Calculated properties

compound & system & method & remark & shortest I–Si bond length between adsorbate and surface [angstrom] \\
\hline
atomic I adsorbed on Ni/Si-terminated NiSi(111) precovered with 1.3 iPr-amd per nm² & 1.54 nm² cell, iPr-amd: N,N'-diisopropylacetamidinate & rev-vdW-DF2 & the layer rearranges into a higher form than its reference, and a lower one may exist & 2.58 \\